First-principles data

r²SCAN run on Cs3MnH5 in I4/mcm, Ba-on-Cs substitution (8-fold site), 1 out of 12 finished: substitution energy E_sub = -0.23 eV
PBEsol run on Li4CuNCl2 in Immm (remark: doubtful) finished: electron effective mass m* = 0.46 m_e
PBEsol run on (010) Rh2S3 surface in Pbcn, 6.0 Å thick film finished: surface energy γ = 1.24 J m⁻²
r²SCAN run on Ca5MnSe6 in C2/m, neutral Mn interstitial, 36-atom cell, from the pure elements finished: defect formation energy = 2.34 eV
r2SCAN+D3(BJ) run on Na2LiSc6Nb3N12 in Fmm2 finished: cell volume per atom = 11.2 Å³ per atom
PBEsol run on In3P2As in Pmn21 finished: bulk modulus B_0 = 63 GPa
HSE06 run on (100) HfNb2VC4 surface in I4/mmm, 4.4 Å thick film finished: density of electronic states g(E) within roughly 0.2 eV on either side of the Fermi level = 0.302 states/eV per atom
vdW-DF3-opt2 run on GeBiSbTe4 in P2, neutral Bi-on-Te antisite defect (next to 1 Bi, 1 Ge and 2 Sb), 28-atom host supercell, chemical potentials taken from the elemental phases (remark: doubtful: it includes the strain energy of another functional's geometry) finished: defect formation energy = 0.57 eV